Calculated properties

We ran r2SCAN, against HSE06's band edges on a C-on-N substitution in Ba3WN4 (barium tungsten nitride) (space group Pbca, no. 61) and found that its donor transition level below the conduction band minimum is 1.68 eV, its dopant acceptor level above the VBM is 1.41 eV and its min(ET − EV, EC − ET) for the deepest defect level is 1.41 eV. When interstitial H in GaBAs2 (space group I-42d) is calculated with r2SCAN, against HSE06's band edges, the donor transition level below the conduction band minimum is 0.89 eV, the acceptor ionisation energy (EA − EV) is 0.60 eV, the min(ET − EV, EC − ET) for the deepest defect level is 0.60 eV and the formation energy of H_i⁺ at the VBM is 1.67 eV. When a Cu-on-Ga substitution in AlGaZnGeN4 (space group P21, no. 4) is calculated with r2SCAN, against HSE06's band edges, the donor transition level below the conduction band minimum is 2.89 eV, the acceptor ionisation energy (EA − EV) is 1.78 eV and the min(ET − EV, EC − ET) for the deepest defect level is 1.76 eV. When H in an interstitial position in w-BAs is calculated with r2SCAN, against HSE06's band edges, the donor transition level below the conduction band minimum is 1.49 eV, the acceptor ionisation energy (EA − EV) is 0.53 eV, the min(ET − EV, EC − ET) for the deepest defect level is 0.53 eV and the formation energy of H_i⁺ at the VBM is 2.71 eV. When Na on Mg's site in Mg17AlTe18 (space group P2/m) is calculated with r2SCAN, against HSE06's band edges, the donor transition level below the conduction band minimum is 1.02 eV, the acceptor ionisation energy (EA − EV) is 1.78 eV and the min(ET − EV, EC − ET) for the deepest defect level is 1.02 eV. When a Mn-on-Sn substitution in inverse spinel SnMg2O4 (space group Imma, no. 74) is calculated with r2SCAN, against HSE06's band edges, the donor transition level below the conduction band minimum is 3.67 eV, the acceptor ionisation energy (EA − EV) is 3.49 eV and the Mn defect level depth (deepest level) is 0.98 eV. We ran r2SCAN, against HSE06's band edges on interstitial H in La4O4TeF2 (space group I4/mmm) and found that its donor transition level below the conduction band minimum is 1.84 eV, its acceptor ionisation energy (EA − EV) is 1.05 eV, its min(ET − EV, EC − ET) for the deepest defect level is 1.05 eV and its formation energy of H_i⁺ at the VBM is 0.69 eV. When H in an interstitial position in Au3TaTe4 (gold tantalum telluride) (space group P-43m, no. 215) is calculated with r2SCAN+rVV10, against HSE06's band edges, the donor transition level below the conduction band minimum is 1.49 eV, the acceptor ionisation energy (EA − EV) is 0.26 eV, the min(ET − EV, EC − ET) for the deepest defect level is 0.26 eV and the formation energy of H_i⁺ at the VBM is 1.46 eV. When an Ag-on-Sr substitution in Sr2PtO4 (strontium platinum oxide) (space group Pbam, no. 55) is calculated with r2SCAN, against HSE06's band edges, the donor transition level below the conduction band minimum is 1.81 eV, the EA − EV for Ag is 1.34 eV and the min(ET − EV, EC − ET) for the deepest defect level is 1.15 eV. We ran r2SCAN+rVV10, against HSE06's band edges on H in an interstitial position in WBSe2S (space group R3m, no. 160) and found that its donor transition level below the conduction band minimum is 0.59 eV, its acceptor ionisation energy (EA − EV) is 1.31 eV, its min(ET − EV, EC − ET) for the deepest defect level is 0.59 eV and its formation energy of H_i⁺ at the VBM is 0.69 eV. When S vacancy in Be4Al6O12S (space group I-43m) is calculated with r2SCAN, against HSE06's band edges, the donor transition level below the conduction band minimum is 0.66 eV and the min(ET − EV, EC − ET) for the deepest defect level is 1.17 eV. When H in an interstitial position in Ba2CaSnTe4 (barium calcium tin telluride) (space group Pmc21, no. 26) is calculated with r2SCAN, against HSE06's band edges, the donor transition level below the conduction band minimum is 1.29 eV, the min(ET − EV, EC − ET) for the deepest defect level is 0.73 eV, the acceptor ionisation energy (EA − EV) is 0.73 eV and the formation energy of H_i⁺ at the VBM is 0.88 eV. We ran r2SCAN, against HSE06's band edges on a Ni-on-Cu substitution in RbCu3Te2 (rubidium copper telluride) (space group P-3m1, no. 164) and found that its donor transition level below the conduction band minimum is 1.74 eV, its dopant acceptor level above the VBM is 1.47 eV and its min(ET − EV, EC − ET) for the deepest defect level is 0.65 eV. When interstitial H in Rb3Tl4I7 (space group R3) is calculated with r2SCAN, against HSE06's band edges, the donor transition level below the conduction band minimum is 2.05 eV, the acceptor ionisation energy (EA − EV) is 1.73 eV and the min(ET − EV, EC − ET) for the deepest defect level is 1.73 eV. When Cu in an interstitial position in Hf3GeO8 (space group P-1, no. 2) is calculated with r2SCAN, against HSE06's band edges, the donor transition level below the conduction band minimum is 1.57 eV, the min(ET − EV, EC − ET) for the deepest defect level is 2.25 eV and the acceptor ionisation energy (EA − EV) is 3.87 eV. We ran r2SCAN, against HSE06's band edges on H in an interstitial position in LiNbO2 (lithium niobium oxide) (space group P63/mmc, no. 194) and found that its donor transition level below the conduction band minimum is 0.86 eV, its acceptor ionisation energy (EA − EV) is 1.94 eV and its min(ET − EV, EC − ET) for the deepest defect level is 0.86 eV. We ran r2SCAN, against HSE06's band edges on interstitial H in NdTmO2Te (space group I4mm) (remark: 4f levels left out) and found that its donor transition level below the conduction band minimum is 1.23 eV, its acceptor ionisation energy (EA − EV) is 0.65 eV and its min(ET − EV, EC − ET) for the deepest defect level is 0.65 eV. We ran r2SCAN, against HSE06's band edges on a N-on-O substitution in SnTa2O6 (tin tantalum oxide) (space group Pnma, no. 62) and found that its donor transition level below the conduction band minimum is 1.99 eV, its acceptor ionisation energy (EA − EV) is 0.88 eV and its N defect level depth (deepest level) is 0.88 eV. We ran r2SCAN+rVV10, against HSE06's band edges on H in an interstitial position in BSe (space group P63/mmc, no. 194) (remark: relaxed again to a c axis 12% shorter than its try's) and found that its donor transition level below the conduction band minimum is 1.38 eV, its acceptor ionisation energy (EA − EV) is 1.11 eV, its min(ET − EV, EC − ET) for the deepest defect level is 1.11 eV and its formation energy of H_i⁺ at the VBM is 1.31 eV. We ran r2SCAN, against HSE06's band edges on H in an interstitial position in Ba3KSb2BO3 (space group P-6m2, no. 187) and found that its donor transition level below the conduction band minimum is 0.54 eV, its min(ET − EV, EC − ET) for the deepest defect level is 0.54 eV and its formation energy of H_i⁺ at the VBM is 0.78 eV. We ran r2SCAN, against HSE06's band edges on H in an interstitial position in LaCu3S3 (lanthanum copper sulfide) (space group R-3, no. 148) and found that its donor transition level below the conduction band minimum is 0.96 eV, its min(ET − EV, EC − ET) for the deepest defect level is 0.96 eV, its acceptor ionisation energy (EA − EV) is 1.06 eV and its formation energy of H_i⁺ at the VBM is 0.85 eV. We ran r2SCAN+rVV10, against HSE06's band edges on a P-on-S substitution in ZnS (zinc sulfide) (space group Pa-3, no. 205) and found that its donor transition level below the conduction band minimum is 1.44 eV, its dopant acceptor level above the VBM is 0.98 eV and its min(ET − EV, EC − ET) for the deepest defect level is 0.98 eV. We ran r2SCAN, against HSE06's band edges on N on O's site in KPdNb3O9 (space group Pnc2) and found that its donor transition level below the conduction band minimum is 1.57 eV, its dopant acceptor level above the VBM is 1.12 eV and its min(ET − EV, EC − ET) for the deepest defect level is 1.12 eV. We ran r2SCAN, against HSE06's band edges on H in an interstitial position in BeGeAs2 (space group Pca21, no. 29) and found that its donor transition level below the conduction band minimum is 0.64 eV, its min(ET − EV, EC − ET) for the deepest defect level is 0.62 eV, its acceptor ionisation energy (EA − EV) is 0.62 eV and its formation energy of H_i⁺ at the VBM is 1.57 eV.